Relaxed structures from a DFT study of Mo(C6H6)2 adsorbed on Mo(110) precovered with 9.1 CO per nm²

They can include metastable forms and reference structures, such as a clean host or a free molecule. Learned potentials proposed many of the starting structures, and made any amorphous part.

A slab (C28H12Mo101O16, net moment 0.3 μB), relaxed in rev-vdW-DF2 with the first 50 atoms held:
157
Lattice="13.6343 0 0 -4.5448 12.8545 0 0 0 27.5" pbc="T T F"
Mo 0 0 6
Mo 2.727 0 6
Mo 5.454 0 6
Mo 8.181 0 6
Mo 10.907 0 6
Mo -0.909 2.571 6
Mo 1.818 2.571 6
Mo 4.545 2.571 6
Mo 7.272 2.571 6
Mo 9.998 2.571 6
Mo -1.818 5.142 6
Mo 0.909 5.142 6
Mo 3.636 5.142 6
Mo 6.363 5.142 6
Mo 9.089 5.142 6
Mo -2.727 7.713 6
Mo 0 7.713 6
Mo 2.727 7.713 6
Mo 5.454 7.713 6
Mo 8.181 7.713 6
Mo -3.636 10.284 6
Mo -0.909 10.284 6
Mo 1.818 10.284 6
Mo 4.545 10.284 6
Mo 7.272 10.284 6
Mo 0.909 1.286 8.226
Mo 3.636 1.286 8.226
Mo 6.363 1.286 8.226
Mo 9.089 1.286 8.226
Mo 11.816 1.286 8.226
Mo 0 3.856 8.226
Mo 2.727 3.856 8.226
Mo 5.454 3.856 8.226
Mo 8.181 3.856 8.226
Mo 10.907 3.856 8.226
Mo -0.909 6.427 8.226
Mo 1.818 6.427 8.226
Mo 4.545 6.427 8.226
Mo 7.272 6.427 8.226
Mo 9.999 6.427 8.226
Mo -1.818 8.998 8.226
Mo 0.909 8.998 8.226
Mo 3.636 8.998 8.226
Mo 6.363 8.998 8.226
Mo 9.089 8.998 8.226
Mo -2.727 11.569 8.226
Mo 0 11.569 8.226
Mo 2.727 11.569 8.226
Mo 5.454 11.569 8.226
Mo 8.181 11.569 8.226
Mo 5.435 0.009 10.372
Mo -0.884 2.555 10.445
Mo 4.538 2.569 10.43
Mo 7.26 2.588 10.439
Mo 0.932 5.123 10.449
Mo 6.372 5.147 10.443
Mo 9.08 5.16 10.43
Mo 2.75 7.699 10.441
Mo 10.889 7.718 10.441
Mo -0.942 10.264 10.41
Mo 9.984 10.284 10.435
Mo 6.386 12.841 10.436
Mo -1.809 12.851 10.436
Mo 1.827 2.567 10.464
Mo 9.999 2.574 10.462
Mo -1.817 5.141 10.463
Mo 3.649 5.138 10.454
Mo 0.012 7.702 10.454
Mo 5.471 7.713 10.476
Mo 8.176 7.716 10.473
Mo 1.818 10.284 10.483
Mo 4.576 10.263 10.464
Mo 7.275 10.268 10.477
Mo -4.534 12.847 10.455
Mo 3.64 12.848 10.471
Mo 9.071 1.287 12.571
Mo 8.183 3.857 12.632
Mo 10.879 3.878 12.562
Mo -0.931 6.447 12.563
Mo 10.027 6.426 12.647
Mo -1.808 9.019 12.573
Mo 0.893 9.014 12.579
Mo 2.702 11.596 12.597
Mo 0.927 1.283 12.709
Mo 3.646 1.293 12.675
Mo 6.376 1.331 12.665
Mo 11.812 1.281 12.67
Mo -0.003 3.859 12.682
Mo 2.744 3.854 12.71
Mo 5.441 3.859 12.683
Mo 1.823 6.434 12.673
Mo 4.56 6.406 12.674
Mo 7.307 6.405 12.665
Mo 3.636 9.005 12.698
Mo 9.115 8.986 12.659
Mo -2.729 11.578 12.681
Mo -0.003 11.588 12.746
Mo 5.441 11.573 12.694
Mo 8.207 11.574 12.671
Mo 6.397 8.979 12.805
C 7.191 2.501 14.071
C -0.893 10.403 14.131
C -1.053 4.602 14.245
C 10.856 2.028 14.286
C 0.78 7.101 14.272
C 2.585 9.625 14.31
C 4.481 12.352 14.297
C 5.288 9.767 14.36
C 0.864 12.5 14.362
C 0.139 1.879 14.486
C 1.937 4.415 14.49
C 3.822 6.975 14.473
C 7.422 12.095 14.466
C 3.155 1.677 14.613
C 4.921 4.314 14.579
C -3.347 11.978 14.559
O 7.848 3.237 14.83
C 7.095 7.604 14.902
C 7.949 8.819 14.895
C 9.18 6.157 14.985
C 7.725 6.282 14.994
C 10.017 7.345 14.972
C 9.409 8.674 14.979
O -1.243 9.752 15.092
H 9.62 5.185 15.219
H -2.553 7.26 15.207
O -1.45 4.883 15.327
H 7.128 5.42 15.291
H 6.084 7.682 15.297
H 10.021 9.527 15.27
H 7.536 9.746 15.285
O 10.51 2.324 15.371
O 0.371 7.329 15.354
O 2.206 9.846 15.399
O 4.139 12.633 15.385
O 5.158 9.864 15.538
O 1.113 12.716 15.491
O -0.071 2.036 15.624
O 1.718 4.566 15.628
O 3.648 7.131 15.622
O 7.211 12.206 15.614
O 4.843 4.43 15.737
O -3.477 12.023 15.719
O 3.041 1.767 15.764
Mo 8.547 7.507 16.697
H 6.159 6.717 18.418
H -2.724 8.355 18.429
H 6.636 9.18 18.433
H 9.003 10.005 18.407
H 8.065 5.065 18.496
H 10.429 5.891 18.513
C 8.269 6.136 18.512
C 9.605 6.606 18.536
C 7.189 7.072 18.468
C 9.88 8 18.471
C 7.461 8.467 18.495
C 8.798 8.935 18.465

A slab (C28H12Mo101O16), relaxed in rev-vdW-DF2 with the first 50 atoms held:
157
Lattice="13.6343 0 0 -4.5448 12.8545 0 0 0 27.5" pbc="T T F"
Mo 0 0 6
Mo 2.727 0 6
Mo 5.454 0 6
Mo 8.181 0 6
Mo 10.907 0 6
Mo -0.909 2.571 6
Mo 1.818 2.571 6
Mo 4.545 2.571 6
Mo 7.272 2.571 6
Mo 9.998 2.571 6
Mo -1.818 5.142 6
Mo 0.909 5.142 6
Mo 3.636 5.142 6
Mo 6.363 5.142 6
Mo 9.089 5.142 6
Mo -2.727 7.713 6
Mo 0 7.713 6
Mo 2.727 7.713 6
Mo 5.454 7.713 6
Mo 8.181 7.713 6
Mo -3.636 10.284 6
Mo -0.909 10.284 6
Mo 1.818 10.284 6
Mo 4.545 10.284 6
Mo 7.272 10.284 6
Mo 0.909 1.286 8.226
Mo 3.636 1.286 8.226
Mo 6.363 1.286 8.226
Mo 9.089 1.286 8.226
Mo 11.816 1.286 8.226
Mo 0 3.856 8.226
Mo 2.727 3.856 8.226
Mo 5.454 3.856 8.226
Mo 8.181 3.856 8.226
Mo 10.907 3.856 8.226
Mo -0.909 6.427 8.226
Mo 1.818 6.427 8.226
Mo 4.545 6.427 8.226
Mo 7.272 6.427 8.226
Mo 9.999 6.427 8.226
Mo -1.818 8.998 8.226
Mo 0.909 8.998 8.226
Mo 3.636 8.998 8.226
Mo 6.363 8.998 8.226
Mo 9.089 8.998 8.226
Mo -2.727 11.569 8.226
Mo 0 11.569 8.226
Mo 2.727 11.569 8.226
Mo 5.454 11.569 8.226
Mo 8.181 11.569 8.226
Mo 5.435 0.009 10.372
Mo -0.884 2.555 10.445
Mo 4.538 2.569 10.43
Mo 7.26 2.587 10.439
Mo 0.932 5.123 10.449
Mo 6.372 5.147 10.444
Mo 9.08 5.16 10.43
Mo 2.75 7.699 10.441
Mo 10.89 7.718 10.441
Mo -0.943 10.264 10.41
Mo 9.984 10.283 10.435
Mo 6.386 12.841 10.436
Mo -1.809 12.851 10.436
Mo 1.827 2.567 10.464
Mo 9.999 2.574 10.462
Mo -1.817 5.141 10.463
Mo 3.649 5.138 10.454
Mo 0.012 7.702 10.454
Mo 5.471 7.713 10.476
Mo 8.176 7.716 10.474
Mo 1.818 10.285 10.483
Mo 4.576 10.263 10.464
Mo 7.275 10.268 10.478
Mo -4.534 12.847 10.455
Mo 3.64 12.848 10.471
Mo 9.071 1.287 12.571
Mo 8.183 3.857 12.631
Mo 10.879 3.877 12.562
Mo -0.932 6.447 12.563
Mo 10.026 6.427 12.646
Mo -1.808 9.019 12.573
Mo 0.894 9.014 12.578
Mo 2.702 11.596 12.598
Mo 0.927 1.283 12.709
Mo 3.646 1.293 12.675
Mo 6.376 1.331 12.664
Mo 11.812 1.281 12.671
Mo -0.003 3.859 12.682
Mo 2.744 3.854 12.71
Mo 5.44 3.859 12.682
Mo 1.823 6.434 12.673
Mo 4.559 6.406 12.674
Mo 7.306 6.404 12.666
Mo 3.636 9.005 12.698
Mo 9.114 8.986 12.659
Mo -2.728 11.578 12.682
Mo -0.003 11.588 12.746
Mo 5.441 11.573 12.694
Mo 8.207 11.574 12.672
Mo 6.397 8.98 12.805
C 7.189 2.502 14.071
C -0.892 10.399 14.128
C -1.053 4.603 14.245
C 10.856 2.029 14.285
C 0.781 7.101 14.272
C 2.585 9.626 14.309
C 4.482 12.352 14.297
C 5.289 9.767 14.361
C 0.859 12.501 14.364
C 0.139 1.878 14.486
C 1.936 4.415 14.49
C 3.821 6.974 14.472
C 7.424 12.097 14.467
C 3.155 1.679 14.613
C 4.917 4.312 14.578
C -3.34 11.979 14.562
O 7.846 3.239 14.829
C 7.09 7.606 14.909
C 7.949 8.818 14.898
C 9.169 6.152 14.978
C 7.715 6.283 15.001
C 10.011 7.338 14.976
C 9.407 8.668 14.987
O -1.244 9.742 15.085
H 9.606 5.178 15.208
H -2.558 7.248 15.203
O -1.45 4.884 15.327
H 7.115 5.418 15.285
H 6.077 7.688 15.297
H 10.025 9.522 15.268
H 7.538 9.748 15.285
O 10.509 2.327 15.37
O 0.372 7.329 15.354
O 2.206 9.848 15.398
O 4.139 12.633 15.385
O 5.157 9.865 15.539
O 1.11 12.718 15.492
O -0.071 2.036 15.624
O 1.716 4.565 15.627
O 3.646 7.131 15.622
O 7.213 12.208 15.615
O 4.838 4.428 15.737
O -3.469 12.026 15.721
O 3.041 1.769 15.763
Mo 8.542 7.498 16.693
H 9.133 5.068 18.435
H 6.117 8.2 18.437
H 7.928 9.947 18.399
H 6.715 5.769 18.48
C 8.869 6.126 18.471
C 7.503 6.524 18.51
H 10.944 6.819 18.477
C 9.896 7.121 18.508
C 7.164 7.897 18.489
C 9.558 8.493 18.517
C 8.191 8.89 18.455
H 10.345 9.249 18.493

A slab (C28H12Mo101O16, net moment 0.3 μB), relaxed in rev-vdW-DF2 with the first 50 atoms held:
157
Lattice="13.6343 0 0 -4.5448 12.8545 0 0 0 27.5" pbc="T T F"
Mo 0 0 6
Mo 2.727 0 6
Mo 5.454 0 6
Mo 8.181 0 6
Mo 10.907 0 6
Mo -0.909 2.571 6
Mo 1.818 2.571 6
Mo 4.545 2.571 6
Mo 7.272 2.571 6
Mo 9.998 2.571 6
Mo -1.818 5.142 6
Mo 0.909 5.142 6
Mo 3.636 5.142 6
Mo 6.363 5.142 6
Mo 9.089 5.142 6
Mo -2.727 7.713 6
Mo 0 7.713 6
Mo 2.727 7.713 6
Mo 5.454 7.713 6
Mo 8.181 7.713 6
Mo -3.636 10.284 6
Mo -0.909 10.284 6
Mo 1.818 10.284 6
Mo 4.545 10.284 6
Mo 7.272 10.284 6
Mo 0.909 1.286 8.226
Mo 3.636 1.286 8.226
Mo 6.363 1.286 8.226
Mo 9.089 1.286 8.226
Mo 11.816 1.286 8.226
Mo 0 3.856 8.226
Mo 2.727 3.856 8.226
Mo 5.454 3.856 8.226
Mo 8.181 3.856 8.226
Mo 10.907 3.856 8.226
Mo -0.909 6.427 8.226
Mo 1.818 6.427 8.226
Mo 4.545 6.427 8.226
Mo 7.272 6.427 8.226
Mo 9.999 6.427 8.226
Mo -1.818 8.998 8.226
Mo 0.909 8.998 8.226
Mo 3.636 8.998 8.226
Mo 6.363 8.998 8.226
Mo 9.089 8.998 8.226
Mo -2.727 11.569 8.226
Mo 0 11.569 8.226
Mo 2.727 11.569 8.226
Mo 5.454 11.569 8.226
Mo 8.181 11.569 8.226
Mo 5.435 0.009 10.372
Mo -0.884 2.555 10.445
Mo 4.538 2.569 10.43
Mo 7.26 2.587 10.439
Mo 0.932 5.123 10.449
Mo 6.372 5.147 10.444
Mo 9.08 5.16 10.43
Mo 2.75 7.699 10.441
Mo 10.89 7.718 10.44
Mo -0.942 10.265 10.41
Mo 9.985 10.283 10.435
Mo 6.386 12.841 10.436
Mo -1.809 12.851 10.436
Mo 1.827 2.567 10.464
Mo 9.999 2.573 10.462
Mo -1.817 5.141 10.463
Mo 3.649 5.138 10.454
Mo 0.012 7.702 10.454
Mo 5.471 7.713 10.476
Mo 8.176 7.716 10.474
Mo 1.818 10.285 10.483
Mo 4.576 10.263 10.464
Mo 7.275 10.268 10.478
Mo -4.534 12.847 10.455
Mo 3.64 12.848 10.471
Mo 9.071 1.286 12.571
Mo 8.183 3.856 12.631
Mo 10.879 3.877 12.562
Mo -0.931 6.447 12.563
Mo 10.026 6.426 12.645
Mo -1.808 9.019 12.574
Mo 0.894 9.014 12.578
Mo 2.702 11.596 12.598
Mo 0.927 1.283 12.709
Mo 3.646 1.293 12.675
Mo 6.376 1.331 12.664
Mo 11.812 1.281 12.671
Mo -0.003 3.859 12.682
Mo 2.744 3.854 12.71
Mo 5.44 3.859 12.683
Mo 1.823 6.434 12.673
Mo 4.559 6.407 12.674
Mo 7.306 6.404 12.666
Mo 3.635 9.005 12.698
Mo 9.115 8.986 12.658
Mo -2.729 11.578 12.681
Mo -0.003 11.588 12.746
Mo 5.441 11.573 12.694
Mo 8.207 11.574 12.672
Mo 6.397 8.979 12.805
C 7.19 2.502 14.071
C -0.893 10.399 14.127
C -1.054 4.603 14.245
C 10.856 2.029 14.286
C 0.781 7.102 14.272
C 2.585 9.626 14.309
C 4.482 12.352 14.298
C 5.291 9.768 14.361
C 0.862 12.502 14.363
C 0.139 1.878 14.486
C 1.935 4.416 14.49
C 3.82 6.975 14.472
C 7.423 12.095 14.467
C 3.155 1.679 14.613
C 4.918 4.315 14.577
C -3.343 11.977 14.561
O 7.846 3.239 14.83
C 7.09 7.606 14.905
C 7.95 8.818 14.894
C 9.168 6.15 14.977
C 7.714 6.282 14.997
C 10.011 7.335 14.974
C 9.409 8.666 14.982
O -1.246 9.739 15.081
H 9.604 5.177 15.211
H -2.559 7.244 15.206
O -1.451 4.885 15.326
H 7.115 5.42 15.289
H 6.079 7.689 15.298
H 10.025 9.518 15.27
H 7.54 9.746 15.286
O 10.51 2.327 15.371
O 0.372 7.329 15.354
O 2.206 9.848 15.398
O 4.141 12.633 15.386
O 5.159 9.864 15.539
O 1.112 12.719 15.491
O -0.071 2.035 15.625
O 1.716 4.566 15.627
O 3.645 7.133 15.621
O 7.213 12.205 15.616
O 4.841 4.432 15.736
O -3.472 12.022 15.721
O 3.042 1.77 15.763
Mo 8.542 7.499 16.696
H 8.82 5.017 18.439
H 6.223 8.508 18.441
C 8.365 8.927 18.449
H 8.238 10.009 18.388
H 6.506 6.02 18.458
C 8.693 6.099 18.473
H 10.834 6.522 18.492
C 7.383 6.669 18.495
C 9.833 6.955 18.522
C 7.223 8.075 18.497
C 9.674 8.359 18.504
H -3.083 9.008 18.474

A slab (C28H12Mo101O16), relaxed in rev-vdW-DF2 with the first 50 atoms held:
157
Lattice="13.6343 0 0 -4.5448 12.8545 0 0 0 27.5" pbc="T T F"
Mo 0 0 6
Mo 2.727 0 6
Mo 5.454 0 6
Mo 8.181 0 6
Mo 10.907 0 6
Mo -0.909 2.571 6
Mo 1.818 2.571 6
Mo 4.545 2.571 6
Mo 7.272 2.571 6
Mo 9.998 2.571 6
Mo -1.818 5.142 6
Mo 0.909 5.142 6
Mo 3.636 5.142 6
Mo 6.363 5.142 6
Mo 9.089 5.142 6
Mo -2.727 7.713 6
Mo 0 7.713 6
Mo 2.727 7.713 6
Mo 5.454 7.713 6
Mo 8.181 7.713 6
Mo -3.636 10.284 6
Mo -0.909 10.284 6
Mo 1.818 10.284 6
Mo 4.545 10.284 6
Mo 7.272 10.284 6
Mo 0.909 1.286 8.226
Mo 3.636 1.286 8.226
Mo 6.363 1.286 8.226
Mo 9.089 1.286 8.226
Mo 11.816 1.286 8.226
Mo 0 3.856 8.226
Mo 2.727 3.856 8.226
Mo 5.454 3.856 8.226
Mo 8.181 3.856 8.226
Mo 10.907 3.856 8.226
Mo -0.909 6.427 8.226
Mo 1.818 6.427 8.226
Mo 4.545 6.427 8.226
Mo 7.272 6.427 8.226
Mo 9.999 6.427 8.226
Mo -1.818 8.998 8.226
Mo 0.909 8.998 8.226
Mo 3.636 8.998 8.226
Mo 6.363 8.998 8.226
Mo 9.089 8.998 8.226
Mo -2.727 11.569 8.226
Mo 0 11.569 8.226
Mo 2.727 11.569 8.226
Mo 5.454 11.569 8.226
Mo 8.181 11.569 8.226
Mo 5.444 0.001 10.392
Mo -0.885 2.556 10.444
Mo 4.547 2.565 10.435
Mo 0.931 5.123 10.45
Mo 6.372 5.15 10.446
Mo 9.079 5.156 10.43
Mo 2.751 7.702 10.438
Mo 10.886 7.718 10.439
Mo -0.946 10.262 10.405
Mo 1.787 10.254 10.443
Mo 9.984 10.285 10.436
Mo 6.377 12.836 10.448
Mo -1.804 12.85 10.44
Mo 8.167 0.01 10.457
Mo 1.83 2.569 10.464
Mo 7.258 2.585 10.453
Mo 9.998 2.571 10.463
Mo 3.647 5.139 10.451
Mo 11.812 5.138 10.462
Mo 0.006 7.689 10.454
Mo 5.47 7.717 10.474
Mo 8.177 7.717 10.473
Mo 4.576 10.289 10.488
Mo 7.289 10.26 10.47
Mo -4.529 12.853 10.452
Mo 9.104 1.273 12.583
Mo 8.178 3.872 12.634
Mo 10.881 3.883 12.563
Mo 10.023 6.435 12.636
Mo -0.929 6.452 12.563
Mo -1.806 9.022 12.557
Mo 0.899 9.043 12.573
Mo 5.477 11.577 12.598
Mo 0.93 1.287 12.707
Mo 3.654 1.299 12.674
Mo 11.807 1.277 12.679
Mo 6.394 1.352 12.7
Mo -0.001 3.86 12.68
Mo 2.742 3.862 12.711
Mo 5.431 3.874 12.683
Mo 1.825 6.444 12.668
Mo 4.557 6.418 12.671
Mo 7.307 6.411 12.673
Mo 3.629 9.027 12.703
Mo 9.115 8.991 12.666
Mo -2.719 11.58 12.687
Mo 2.766 11.65 12.68
Mo 8.212 11.575 12.656
Mo 6.395 8.987 12.798
Mo 0.018 11.603 12.759
C 7.087 2.614 14.084
C -0.936 10.403 14.117
C -1.056 4.609 14.238
C 10.832 2.041 14.274
C 0.771 7.108 14.26
C 2.574 9.623 14.329
C 5.237 9.797 14.299
C 3.671 12.546 14.266
C 7.376 12.137 14.412
C 0.13 1.887 14.477
C 1.921 4.429 14.485
C 3.812 6.993 14.464
C 0.723 12.422 14.482
C 3.139 1.704 14.602
C 4.896 4.343 14.572
C -3.363 11.999 14.552
O 7.801 3.305 14.835
C 9.976 7.395 14.937
C 7.055 7.659 14.916
C 7.911 8.871 14.908
C 9.134 6.205 14.958
C 7.679 6.335 15.003
C 9.37 8.725 14.984
O -1.246 9.805 15.123
H 9.576 5.232 15.184
H 11.041 7.306 15.167
O -1.458 4.897 15.317
H 7.083 5.471 15.296
O 0.35 7.341 15.336
H 6.044 7.74 15.308
H 9.992 9.576 15.266
H 7.495 9.803 15.286
O 10.487 2.371 15.351
O 2.198 9.79 15.428
O 3.99 12.849 15.362
O 5.119 10.047 15.457
O 7.087 12.241 15.545
O -0.085 2.045 15.615
O 1.702 4.582 15.622
O 3.642 7.15 15.614
O 0.92 12.666 15.607
O 4.814 4.463 15.73
O -3.516 12.048 15.71
O 3.013 1.802 15.751
Mo 8.536 7.542 16.687
H 6.137 6.872 18.445
C 9.93 7.928 18.438
H -2.656 8.22 18.38
H 9.174 9.982 18.437
H 7.942 5.109 18.473
H 10.349 5.788 18.452
C 8.211 6.165 18.498
C 9.57 6.551 18.497
C 7.187 7.164 18.476
C 7.546 8.541 18.523
C 8.906 8.925 18.479
H 6.766 9.304 18.493

A slab (C28H12Mo101O16, net moment 0.9 μB), relaxed in rev-vdW-DF2 with the first 50 atoms held:
157
Lattice="13.6343 0 0 -4.5448 12.8545 0 0 0 27.5" pbc="T T F"
Mo 0 0 6
Mo 2.727 0 6
Mo 5.454 0 6
Mo 8.181 0 6
Mo 10.907 0 6
Mo -0.909 2.571 6
Mo 1.818 2.571 6
Mo 4.545 2.571 6
Mo 7.272 2.571 6
Mo 9.998 2.571 6
Mo -1.818 5.142 6
Mo 0.909 5.142 6
Mo 3.636 5.142 6
Mo 6.363 5.142 6
Mo 9.089 5.142 6
Mo -2.727 7.713 6
Mo 0 7.713 6
Mo 2.727 7.713 6
Mo 5.454 7.713 6
Mo 8.181 7.713 6
Mo -3.636 10.284 6
Mo -0.909 10.284 6
Mo 1.818 10.284 6
Mo 4.545 10.284 6
Mo 7.272 10.284 6
Mo 0.909 1.286 8.226
Mo 3.636 1.286 8.226
Mo 6.363 1.286 8.226
Mo 9.089 1.286 8.226
Mo 11.816 1.286 8.226
Mo 0 3.856 8.226
Mo 2.727 3.856 8.226
Mo 5.454 3.856 8.226
Mo 8.181 3.856 8.226
Mo 10.907 3.856 8.226
Mo -0.909 6.427 8.226
Mo 1.818 6.427 8.226
Mo 4.545 6.427 8.226
Mo 7.272 6.427 8.226
Mo 9.999 6.427 8.226
Mo -1.818 8.998 8.226
Mo 0.909 8.998 8.226
Mo 3.636 8.998 8.226
Mo 6.363 8.998 8.226
Mo 9.089 8.998 8.226
Mo -2.727 11.569 8.226
Mo 0 11.569 8.226
Mo 2.727 11.569 8.226
Mo 5.454 11.569 8.226
Mo 8.181 11.569 8.226
Mo 5.447 0.01 10.437
Mo 8.159 0.01 10.447
Mo 7.278 2.571 10.442
Mo -1.813 5.141 10.432
Mo 3.648 5.121 10.439
Mo 0.928 5.176 10.434
Mo 6.388 5.156 10.434
Mo -2.721 7.699 10.439
Mo -0.016 7.737 10.423
Mo 5.437 7.687 10.406
Mo -0.911 10.28 10.433
Mo 1.805 10.301 10.437
Mo 7.29 10.316 10.412
Mo 9.994 10.259 10.449
Mo -1.804 12.841 10.433
Mo 0.015 0.021 10.476
Mo 1.817 2.555 10.47
Mo 4.55 2.567 10.467
Mo 10.001 2.571 10.454
Mo 12.71 2.588 10.455
Mo 9.112 5.128 10.453
Mo 2.722 7.726 10.472
Mo 8.175 7.719 10.51
Mo 4.548 10.273 10.504
Mo 6.348 12.849 10.456
Mo 0.934 1.284 12.596
Mo -0.912 6.426 12.633
Mo 1.788 6.428 12.585
Mo 4.562 6.422 12.594
Mo 7.258 6.402 12.585
Mo 3.619 9.002 12.59
Mo 9.096 8.98 12.594
Mo 8.178 11.55 12.614
Mo 5.442 11.555 12.595
Mo 3.618 1.26 12.66
Mo 6.377 1.291 12.71
Mo 9.08 1.272 12.685
Mo 11.796 1.266 12.657
Mo -0.012 3.813 12.675
Mo 5.417 3.793 12.69
Mo 2.709 3.921 12.698
Mo 8.163 3.859 12.688
Mo 10.892 3.852 12.718
Mo 10.021 6.411 12.708
Mo -1.818 9.012 12.692
Mo 0.885 8.993 12.684
Mo -2.699 11.579 12.676
Mo -0.008 11.574 12.671
Mo 2.694 11.574 12.694
Mo 6.359 8.994 12.821
C -0.825 2.646 14.065
C 4.475 2.722 14.104
C 5.432 7.789 14.133
C 7.255 10.213 14.131
C 9.87 0.562 14.4
C 7.261 4.409 14.425
C 1.968 4.686 14.412
C 9.124 7.09 14.388
C 1.621 8.316 14.445
C 3.517 10.846 14.39
C -3.046 12.492 14.43
C -2.486 9.579 14.529
C 6.983 0.879 14.603
C 10.217 4.137 14.604
C -1.201 6.525 14.651
C 0.301 11.286 14.67
O 12.451 1.72 14.823
O 3.879 1.943 14.866
O 4.895 7.093 14.974
O 7.778 10.926 14.976
O 1.383 0.014 15.537
O 10.123 0.236 15.499
O 6.957 4.668 15.526
O 1.719 5.044 15.502
O 8.767 7.352 15.475
O 1.936 8.059 15.541
O 3.844 10.56 15.48
O -2.757 9.704 15.659
O 7.126 0.769 15.753
O 10.052 4.19 15.758
O -1.302 6.547 15.806
O 0.401 11.186 15.82
H 0.935 2.386 16.051
H 7.907 12.655 16.611
H -0.989 3.809 16.826
C 0.891 2.728 17.081
C -0.2 3.525 17.523
H 2.716 1.687 17.639
C 7.948 12.789 17.689
H 10.684 1.14 17.755
H -3.82 11.692 17.916
C 1.903 2.323 17.991
C 11.489 0.7 18.343
C 9.029 12.243 18.435
Mo -0.121 1.641 18.809
C -0.278 3.92 18.886
H -1.127 4.511 19.23
C 1.822 2.714 19.357
C 11.565 0.922 19.747
C 0.731 3.512 19.804
C 9.107 12.464 19.839
H 2.58 2.381 20.065
H 10.813 1.536 20.242
H -3.683 12.073 20.406
C 12.647 0.377 20.496
H 0.655 3.791 20.855
H 12.722 0.571 21.566
